Within r2SCAN+rVV10, tetrakis(ethylmethylamido)hafnium adsorbed on a full inhibitor layer of acetic acid (bound by AcOH + OH* → C2H3O2* + H2O; 3.4 per nm²) on a-SiO$_{2}$ (4.1 OH/nm²) (1.45 nm² surface unit cell) (remark: one patch of a glass that a learned potential made; the slab has a lower form) is found to have a closest Hf···O contact, Hf of the molecule to O of an inhibitor of 2.36 Å, a precursor Hf height above the top non-hydrogen atom of the undisturbed layer of 0.8 Å and a q$_{Bader}$ of the adsorbed molecule of 0.06 e. Tetrakis(dimethylamido)hafnium adsorbed on a full inhibitor layer of acetylacetone (enol) (bound by Hacac + NH2* → C5H7O2* + NH3; 3.4 per nm²), less one molecule per cell, on a-Si$_{3}$N$_{4}$ with an areal density of 4.3 per nm² for NH$_{2}$ and 4.3 per nm² for NH (1.16 nm² surface unit cell) was studied in r2SCAN+rVV10 (remark: one patch of a glass that a learned potential made; the slab has a lower form), where its closest Hf···O contact, Hf of the molecule to O of an inhibitor equals 2.34 Å, its precursor Hf height above the top non-hydrogen atom of the undisturbed layer equals 2.4 Å and its q$_{Bader}$ of the adsorbed molecule equals 0.01 e.